Calculated properties

With PET-OMat-S (machine-learned potential), we obtain for ZrTi$_2$N$_3$ (C2/m) (C2/m ordered phase) an average volume per atom of 10.5 Å³ per atom.
With PET-OMat-S (machine-learned potential), we obtain for AuCuSn2 (P-31m) (+1.2% uniaxial strain along [1-100]) an average volume per atom of 21.9 Å³ per atom.
With PBE+D3(BJ), we obtain for SbNbTe4 (P-6m2) (+1.2% uniaxial strain along [1-100]) an average volume per atom of 27.7 Å³ per atom.
With DFT-PBE, we obtain for W3NbO8 (P2/m) an average volume per atom of 11.4 Å³ per atom.
Calculations on Ni3Au3Sn2 (Pm) with DFT-r2SCAN yield an average volume per atom of 15.8 Å³ per atom.
Calculations on CoMnCS (Pmn2$_1$) with MACE-MPA-0 (machine-learned potential) (remark: doubtful: it relaxed to a cell whose proportions differ from the given one's by over 8%) yield an average volume per atom of 11.1 Å³ per atom.
With SevenNet-l3i5+D3(BJ) (machine-learned potential), we obtain for ZrTi$_3$O$_8$ (P2/m) (-3% (010) biaxial strain) an average volume per atom of 10.8 Å³ per atom.
Calculations on CoCuGeSi (Pmc21) with PET-OMat-S (machine-learned potential) yield an average volume per atom of 13.4 Å³ per atom.
Calculations on YAgOS (I-4m2) (at 2 GPa) with PET-MAD-S 1.6 (machine-learned potential) yield an average volume per atom of 17.6 Å³ per atom.
Calculations on BaZrS$_3$ (P6$_3$/mmc) with DFT-r2SCAN yield an average volume per atom of 25.8 Å³ per atom.
Calculations on Pb$_2$HfTiO$_6$ (P4/mmm) with r²SCAN+rVV10 yield an average volume per atom of 13.0 Å³ per atom.
With PET-OMat-S (machine-learned potential), we obtain for PdIr$_3$Ge$_4$ (Pm) an average volume per atom of 16.2 Å³ per atom.
With MACE-MPA-0 (machine-learned potential), we obtain for Hf$_2$Zr$_3$VN$_6$ (C2) (+3% [010] uniaxial strain) an average volume per atom of 11.7 Å³ per atom.
Calculations on Sr$_2$TiRuO$_6$ (I4/m) (+2.4% (001) biaxial strain) with DFT-PBE yield an average volume per atom of 12.7 Å³ per atom.
Calculations on CoSbO3 (P4mm) (-1.6% biaxial strain in the (001) plane) with rev-vdW-DF2 yield an average volume per atom of 12.3 Å³ per atom.
With DFT-r2SCAN, we obtain for InGaP2 (P3m1) an average volume per atom of 23.1 Å³ per atom.
With DFT-PBE, we obtain for Cu$_2$ScAlO$_4$ (P2/m) an average volume per atom of 11.7 Å³ per atom.
With EAM (force field), we obtain for Fe2CoPtNi4 (Pmm2) an average volume per atom of 11.4 Å³ per atom.
With PET-MAD-S 1.6 (machine-learned potential), we obtain for K$_3$W$_4$O$_{12}$ (Im$\bar{3}$m) (-1% [001] uniaxial strain) an average volume per atom of 12.4 Å³ per atom.
With DFT-r2SCAN, we obtain for Zn$_3$S$_2$Se (P3m1) an average volume per atom of 20.6 Å³ per atom.
Calculations on CuBiOCl2 (Cmcm) with r²SCAN+D3(BJ) yield an average volume per atom of 18.7 Å³ per atom.
With PET-OMat-S+D3(BJ) (machine-learned potential), we obtain for half-Heusler VRuSb (F$\bar{4}$3m) an average volume per atom of 17.8 Å³ per atom.
Calculations on Ge1 Mg1 O6 Sn1 Zn1 (R3) with MACE-MPA-0+D3(BJ) (machine-learned potential) yield an average volume per atom of 10.8 Å³ per atom.
Calculations on Tl$_2$TiF$_6$ (P$\bar{3}$m1) with DFT-r2SCAN yield an average volume per atom of 16.0 Å³ per atom.